| Crystal | Symmetry | Theory | Result |
|---|---|---|---|
| FrSb(PO4)2 | P-3 | r²SCAN shifted to the HSE06 gap | zero-frequency electronic refractive index 1.63; high-frequency dielectric constant ε_∞ 2.66; n at 589 nm 1.65; static electronic birefringence 0.042; birefringence Δn at 589 nm 0.047; Abbe coefficient 55 |
| C24H24N2O2 | #2 | r²SCAN+rVV10 shifted to the HSE06 gap | zero-frequency electronic refractive index 1.86; high-frequency dielectric constant ε_∞ 3.44; n at 589 nm 2.08; static electronic birefringence 0.464; birefringence Δn at 589 nm 0.935; direct optical absorption onset E_onset at 1 μm⁻¹ 1.98 eV |
| Ca2Te3O8 | #2 | r²SCAN shifted to the HSE06 gap | zero-frequency electronic refractive index 1.96; high-frequency dielectric constant ε_∞ 3.82; n at 589 nm 2.01; static electronic birefringence 0.157; birefringence Δn at 589 nm 0.178; Abbe coefficient 25 |
| Bi3GaO6 | #36 | r²SCAN shifted to the HSE06 gap with spin–orbit coupling | zero-frequency electronic refractive index 2.39; high-frequency dielectric constant ε_∞ 5.71; n at 589 nm 2.53; static electronic birefringence 0.058; birefringence Δn at 589 nm 0.064; Abbe coefficient 12 |